Computed values

r2SCAN+rVV10 gives P63/mmc Ta4AlC3(0001) on F-43m CuI(111)A (remark: this method failed a lab check: work of separation) a work of separation of 1.79 J/m².

r2SCAN+rVV10 with HSE06 band edges gives monolayer TiS3/Nb2CS2 (remark: this method failed a lab check: a barrier's change between two contacts, against spectra) an electron barrier of 0.867 eV and a hole barrier of 0.248 eV.

r2SCAN+rVV10 gives BL Bi2Te2Se a normal stiffness of 34.0 GPa/nm, a shear stiffness of 15.4 GPa/nm and a gap between the layers' outermost nuclei of 3.102 Å.

r2SCAN+rVV10 predicts that Ni(001)/WO3(010) has a spacing of 1.40 Å.

r2SCAN+rVV10 gives a film of tetragonal BaHI(001) on tetragonal LaOF(001) a work of separation of 0.57 J/m², a shortest distance across of 2.67 Å and an interface dipole of 0.11 eV.

r2SCAN with HSE06 band edges gives a film of Ni3Mo on a-Al2O3 (remark: a learned potential made the glass; doubtful) a hole barrier of 3.98 eV.

HSE06 + SOC predicts that In0.1875Al0.5Ga0.3125N/AlxGa1−xN (x = 0.0625), strained to GaN (10−10) (remark: this method failed a lab check: barrier for holes) has a hole barrier from the first layer into the second of -0.138 eV.

r2SCAN+rVV10 gives a film of cubic CdS(110) on rhombohedral AlF3(10-14) a work of separation of 0.68 J/m², a shortest distance across of 2.23 Å and an interface dipole of -1.97 eV.

r2SCAN+rVV10 predicts that a film of cubic BaMoO3(100) on monoclinic Co2Al9(001) has a work of separation of 2.53 J/m², a shortest distance across of 1.86 Å and a contact potential of -1.38 eV.

r2SCAN+rVV10 predicts that Fd-3m HfW2(110) on Pm-3m TiTc(110) has a work of separation of 5.10 J/m², a shortest distance across of 2.57 Å and a contact potential of -0.42 eV.

r2SCAN meta-GGA predicts that TaSi2 on Cd2SeTe(110) has an interface energy of 1.40 J/m².

r2SCAN+rVV10 gives a film of cubic PbS(100) on sulvanite-type Cu3TaTe4(100) a work of separation of 0.70 J/m², a shortest distance across of 2.19 Å and an interface dipole of -0.20 eV.